Task: estimate the PBEsol result for BaSrAuO2I (C2/m).
Answer: calculated band-gap energy 2.14 eV

Q: What does TM give for CaLaNi2Si4 (Amm2) (+1% biaxial strain in the (100) plane)?
A: The calculated band-gap energy is 0.00 eV.

Task: estimate the HSE12s result for Zr3In (P63/mmc).
Answer: calculated band-gap energy 0.00 eV

Task: estimate the HSE06 result for BaPtGa₃ (I4mm, No. 107).
Answer: calculated band-gap energy 0.00 eV